Calculated properties

VZn3Ga3 (R-3m, #166) by DFT-r2SCAN => volume 15.5 Å^3/atom
Co (0001) surface (R-3m, #166), 22.6-Å-thick slab by DFT-r2SCAN => density of electronic states g(E) within roughly 0.2 eV on either side of the Fermi level 0.788 states/eV per atom, spin polarization near the Fermi level -67.39 %, largest local spin magnetic moment μ_spin 2.128 μ_B
ZrCu2Ga (P6_3/mmc, #194) by DFT-PBEsol => incompressibility 144 GPa
GeS2 (I-42d, #122), substitutional iridium impurity at the germanium site, doped with 10% iridium by DD-RSH-CAM (remark: doubtful: the run may have ended in a false, metastable or unconverged electronic or spin state) => calculated largest gap near EF 0.843 eV, calculated energy gap between occupied and unoccupied states 0.000 eV [expt.: undoped GeS2 (phase not stated): band gap = 3.4 eV]
TiMo3S6Te2 (P1, #1), neutral missing molybdenum atom (site 3 of 3), relative to the pure elements, supercell of 24 atoms by rVV10 (remark: doubtful: it relaxed to a cell whose proportions differ from the given one's by over 8%) => E_f 5.45 eV
Mn2Zn5Ga (Pbam, #55), substitutional indium impurity at the gallium site, site fraction 1/4 by DFT-r2SCAN (remark: doubtful) => ΔE_sub 0.64 eV
Hf3V2S10 (C2/m, #12) by HSE06+D3(BJ) => net spin moment 0.13 μB/atom
In2CS (P-4m2) by PBE0+SOC => incompressibility 90 GPa
Mg2LaPd (Cmcm), Pb substituting for Mg, 1 in 12 by PBEsol+SOC => ΔE_sub -0.48 eV
CaMgSb2 (100) surface (Pmmn, #59), 6.5-Å-thick slab by r²SCAN+D3(BJ) (remark: doubtful) => work function 4.35 eV
CaAlSi (110) surface (I4_1md, #109), 13.4-Å-thick slab by rVV10 => density of electronic states g(E) within roughly 0.2 eV on either side of the Fermi level 0.383 states/eV per atom
beta-Ta2N, substitutional fluorine impurity at the nitrogen site (site 1 of 2), site fraction 1/9 by DFT-PBEsol => density of electronic states g(E) within roughly 0.4 eV on either side of the Fermi level 0.476 states/eV per atom
Ti4ZnN2 (Cmcm, #63), neutral oxygen interstitial defect, 42-atom supercell by DFT-r2SCAN => density of electronic states g(E) within roughly 0.4 eV on either side of the Fermi level 0.438 states/eV per atom
In6N4PAs (P3m1, #156), neutral phosphorus on the indium site (site 2 of 6), relative to the pure elements, supercell of 36 atoms by DFT-PBEsol => E_f 0.87 eV
B4P2AsSb (11-20) surface (R3m, #160), 6.7-Å-thick slab by PET-OMat-S (machine-learned potential) => surface energy γ 1.26 J/m²
TmNi4Au (F-43m, #216), substitutional lithium impurity at the gold site, site fraction 1/4 by DFT-HSE06 (remark: doubtful: it includes the strain energy of another functional's geometry) => ΔE_sub -8.10 eV
Ba3AlN3 (P63/m) by MS0 => calculated largest gap near EF 0.635 eV, calculated energy gap between occupied and unoccupied states 0.635 eV
PdAuSn6Sb2, (100) surface slab, ~12 Å thick, indexed on the ordered crystal's axes, outermost Sn replaced by Pb by BEEF-vdW => density of electronic states g(E) within roughly 0.2 eV on either side of the Fermi level 0.392 states/eV per atom
Pd4Ag5 (I4/mmm, #139) by r²SCAN+D3(BJ) => volume 15.8 Å^3/atom
BaTiS4 (C2/c), (110) surface, 12.7 Å film by HSE12 => EA 2.92 eV
YbNiSb (F-43m, #216), substitutional cobalt impurity at the nickel site, site fraction 1/8 by DFT-PBEsol => unit-cell parameter a 6.260 angstrom, mean dopant–neighbour distance over the 8 closest atoms 2.705 angstrom, change in cell volume per atom -0.050 %
Mg2Sc2Cu (I4/mmm, #139) by r²SCAN+rVV10 (remark: doubtful: the average over energy may be far from the value at the Fermi level itself, and can even change the other way) => density of electronic states g(E) within roughly 0.4 eV on either side of the Fermi level 0.755 states/eV per atom
shandite-type Pd3Tl2S2, neutral missing sulfur atom, 28-atom supercell by HSE12s => density of electronic states g(E) within roughly 0.4 eV on either side of the Fermi level 0.402 states/eV per atom
Zn2Sn2SiGeO10 (C2, #5) by DFT-PBEsol (remark: doubtful) => hole conductivity effective mass (directional harmonic mean) 1.452 m_0